According to PBEsol on HSE06 geometries, a cadmium dopant on an aluminum site (Cd_Al) in wurtzite aluminum nitride (charge 0, spin 1/2, about C3v symmetry, nucleus: Al with 4 N at 1.89 to 1.92 Å, 7.14 Å from the atom with the most spin) has a ²⁷Al quadrupolar coupling constant of 2.22 MHz and a Voronoi atomic spin population ρ of 0.002 electrons.
According to HSE06, N on O's site next to a vacancy of Al in θ-Al2O3 [C2/m] (charge -1, spin 1/2, on the Al site with 4 O at a mean 1.77 Å and the O site with 3 Al at a mean 1.79 Å, about C1 symmetry, nucleus: Al with 3 O at 1.74 to 1.78 Å and 1 N at 1.89 Å, 1.89 Å from the atom with the most spin) (remark: this charge is never the stable one) has a ²⁷Al quadrupolar coupling constant of 11.2 MHz, an EFG asymmetry parameter η of 0.33, a Voronoi atomic spin population ρ of 0.008 electrons, a spin-up minus spin-down s occupation in the atom's PAW sphere of -0.002 electrons and a d contribution to the site's PAW-sphere spin magnetisation of 0.004 electrons.